Simulation summary

Task: estimate the r2SCAN result for Mg2Cd3S3Te2 (space group R3m).
Answer: m_e* 0.19 m_e

Task: estimate the optB88-vdW result for cesium sodium magnesium arsenide (CsNaMg2As2) (space group P4mm).
Answer: m_e* 0.13 m_e

Task: estimate the r2SCAN result for strontium ruthenium hydride (Sr2RuH6) (space group Fm-3m).
Answer: m_e* 0.71 m_e

Task: estimate the r²SCAN+rVV10 result for SrCdOSe (space group P63mc).
Answer: m_e* 0.21 m_e

Task: estimate the AM05 result for barium platinum oxide (Ba3PtO4) (space group I4/mmm) (remark: doubtful).
Answer: m_e* 0.50 m_e

Task: estimate the MS0 result for ZrSn2SiO8 (space group Cmm2).
Answer: m_e* 0.35 m_e

Task: estimate the HSE06 result for GeSi4C4Sn (space group I-4).
Answer: m_e* 0.28 m_e

Task: estimate the rVV10 result for Bi4Se4IBr3 (space group Cm).
Answer: m_e* 0.22 m_e

Q: What does r2SCAN give for Na2CdSTe (space group P3m1)?
A: The m_e* is 0.16 m_e.

Q: What does TM give for ZrPt2S5Se (space group P3m1)?
A: The m_e* is 0.50 m_e.

Task: estimate the r2SCAN result for rubidium thallium indium telluride (Rb2TlInTe2) (space group Pm).
Answer: m_e* 0.43 m_e

Task: estimate the r2SCAN result for Li2LuAlO4 (space group I-42m).
Answer: m_e* 0.43 m_e

Task: estimate the PBEsol result for ScInN2 (space group Pmmm).
Answer: m_e* 0.32 m_e

Task: estimate the r²SCAN+SOC result for rubidium actinium bismuth sulfide (Rb2AcBiS4) (space group P2/m) (remark: doubtful).
Answer: m_e* 0.53 m_e

Task: estimate the PBEsol result for yttrium aluminum gallium nitride (YAl2GaN4) (space group Pmm2).
Answer: m_e* 0.53 m_e

Task: estimate the WC result for Na2InGaSe4 (space group I-4).
Answer: m_e* 0.21 m_e

Q: What does WC give for lithium sodium gold oxide (Li2NaAuO) (space group P4/mmm)?
A: The m_e* is 0.29 m_e.

Task: estimate the r2SCAN result for Ge5S2Se2Te (space group R3m).
Answer: m_e* 0.25 m_e

Q: What does WC give for yttrium indium aluminum nitride (Y2InAlN4) (space group P3m1)?
A: The m_e* is 0.17 m_e.

Q: What does SCAN give for rubidium vanadium nitride (RbVN2) (space group Fd-3m)?
A: The m_e* is 0.25 m_e.

Task: estimate the r2SCAN result for magnesium cadmium mercury sulfide (MgCdHg3S5) (space group R3m).
Answer: m_e* 0.08 m_e

Task: estimate the PBEsol result for CdIn2SiO6 (space group R-3).
Answer: m_e* 0.20 m_e

Task: estimate the r²SCAN+D3(BJ) result for BiSbSeTe2 (space group P2/m).
Answer: m_e* 0.10 m_e

Q: What does MGGAC give for Cd2SiSeS3 (space group P1)?
A: The m_e* is 0.28 m_e.